DFT results

| compound | system | method | remark | log10(r_net / s⁻¹) per site at 250 °C, competing reactions neglected | log10(r_net / s⁻¹) per site at 400 °C, competing reactions neglected | log10(r_net / s⁻¹) per site at 550 °C, competing reactions neglected |
|---|---|---|---|---|---|---|
| amorphous SiO2 with 4.1 OH per nm² | reaction O-H* + MoO2Cl2 → O-MoO2Cl* + HCl at a full inhibitor layer of 2,2,6,6-tetramethyl-3,5-heptanedione (enol) (bound by Hthd + OH* → C11H19O2* + H2O; 1.4 per nm²), less one molecule per cell,, 1.45 nm² cell, gas at 10 Pa | transition-state theory on HSE06-D3(BJ)//r2SCAN+rVV10 | not checked against measurements; one patch of a glass that a learned potential made; the slab has a lower form; with estimated vibrations | 3.2 | 2.3 | 1.8 |